DFT results

With r2SCAN+rVV10 on r2SCAN geometries, we obtain for one impact of a neutral 25 eV Kr atom on bare Cu(111) (incident along the normal, on a line that passes 0.71 Å from Cu at the top and 1.90 Å from Cu at the top, slab at 0 K, at the moment of the greatest force on the projectile) (remark: not checked against measurements; one trajectory, not a mean) a potential energy (relative to the slab at rest and the projectile far away) of 10.84 eV.

With PBEsol on r2SCAN geometries, we obtain for one impact of a neutral 25 eV He atom on rearranged form of amorphous Si3N4 with F and NH (incident along the normal, aimed at a point 0.1 Å from the highest Si atom, on a line that passes 0.69 Å from F 0.6 Å above the top and 0.10 Å from Si 0.8 Å below the top, slab at 0 K, at the moment of the greatest force on the projectile) (remark: not checked against measurements; one trajectory, not a mean; a learned potential made the glass) a potential energy (relative to the slab at rest and the projectile far away) of 11.18 eV.

With r2SCAN+rVV10 on r2SCAN geometries, we obtain for one impact of a neutral 25 eV Kr atom on uncovered TiN(100) substrate (normal incidence, impact parameter 1.08 Å to a topmost N and 1.12 Å to Ti at 0.2 Å below the top, T = 0 K, at maximum force on the projectile) (remark: not checked against measurements; one trajectory, not a mean) a potential energy (relative to the slab at rest and the projectile far away) of 11.85 eV.

With r2SCAN+rVV10 on r2SCAN geometries, we obtain for one impact of a neutral 25 eV He atom on Si(100)-(2×1), with one Cl on each dimer atom (incident along the normal, aimed at a point 0.1 Å from the highest Si atom, on a line that passes 0.75 Å from Cl 1.9 Å above the top and 0.10 Å from Si at the top, slab at 0 K, at the moment of the greatest force on the projectile) (remark: not checked against measurements; one trajectory, not a mean) a potential energy (relative to the slab at rest and the projectile far away) of 17.20 eV.

With r2SCAN+rVV10 on r2SCAN geometries, we obtain for one impact of a neutral 25 eV Ar atom on α-quartz (SiO₂) (0001) with 9.7 geminal silanols per nm² and 2.8 per nm² of added HF (incident along the normal, on a line that passes 1.49 Å from H 2.4 Å above the top and 1.65 Å from O 1.6 Å above the top, slab at 0 K, at the moment of the greatest force on the projectile) (remark: not checked against measurements; one trajectory, not a mean) a potential energy (relative to the slab at rest and the projectile far away) of 9.01 eV.

Calculations on one impact of a neutral 25 eV O atom on bare monoclinic HfO2(-111) (incident along the normal, on a line that passes 0.80 Å from O 1.2 Å below the top and 1.59 Å from Hf 1.2 Å below the top, slab at 0 K, at the moment of the greatest force on the projectile) with RPBE on r2SCAN geometries (remark: not checked against measurements; one trajectory, not a mean) yield a potential energy (relative to the slab at rest and the projectile far away) of 8.20 eV.

Calculations on one impact of a neutral 5 eV F atom on bare W(110) (incident along the normal, on a line that passes 0.87 Å from W at the top and 0.84 Å from W 2.1 Å below the top, slab at 0 K, at the moment of the greatest force on the projectile) with r2SCAN (remark: not checked against measurements; one trajectory, not a mean) yield a potential energy (relative to the slab at rest and the projectile far away) of 2.43 eV.

Calculations on one impact of a neutral 5 eV Cl atom on freestanding monolayer h-BN (incident along the normal, on a line that passes 0.71 Å from B at the top and 0.73 Å from N at the top, slab at 0 K, at the moment of the greatest force on the projectile) with r2SCAN+rVV10 on r2SCAN geometries (remark: not checked against measurements; one trajectory, not a mean) yield a potential energy (relative to the slab at rest and the projectile far away) of 2.56 eV.

Calculations on one impact of a neutral 25 eV H atom on monolayer of WSe2 (incident along the normal, on a line that passes 0.51 Å from Se at the top and 1.48 Å from W 1.7 Å below the top, slab at 0 K, at the moment of the greatest force on the projectile) with HSE06 on r2SCAN geometries (remark: not checked against measurements; the pseudopotentials make the closest collision's repulsion too low; one trajectory, not a mean) yield a potential energy (relative to the slab at rest and the projectile far away) of 23.59 eV.